SnGeO4 [Pnc2, No. 30] (-1.5% biaxial strain in the (001) plane) was studied in revTPSS, where its mean electron effective mass equals 0.20 electron masses. Within r2SCAN+rVV10, SnWO5 [I4mm, No. 107] is found to have a mean electron effective mass of 1.32 electron masses. h-BN [P63/mmc] (+3.6% shear strain between [1-100] and [11-20]) was studied in rev-vdW-DF2, where its mean electron effective mass equals 0.53 electron masses. Within DFT (PBE), Ba2ZrHfO6 [P4/mmm, No. 123] (on the lattice of Pb2ZrHfO6) is found to have a mean electron effective mass of 0.48 electron masses. Within revPBE, LaLu2ScO6 [P3m1, No. 156] is found to have a mean electron effective mass of 1.38 electron masses. Na3LiI4 [P-43m, No. 215] was studied in MS2, where its mean electron effective mass equals 0.38 electron masses. MoWTe4 [P-6m2, No. 187] was studied in rev-vdW-DF2, where its mean electron effective mass equals 0.46 electron masses. rock-salt LiCl [Fm-3m, No. 225] (+2% biaxial strain in the (001) plane, other dimensions held) was studied in DFT (PBE), where its mean electron effective mass equals 0.46 electron masses. Within DFT (PBEsol), SnSi6C7 [R3m] (-1.5% uniaxial strain along [0001]) is found to have a mean electron effective mass of 0.39 electron masses. Within mBJ, GeSiO4 [P2] is found to have a mean electron effective mass of 0.64 electron masses. Within DFT (PBEsol), a 2D sheet of In5SbSe9 (remark: doubtful) is found to have a mean electron effective mass of 0.27 electron masses. Within PBE+D3, K2S3 [Cmc21, No. 36] is found to have a mean electron effective mass of 0.60 electron masses.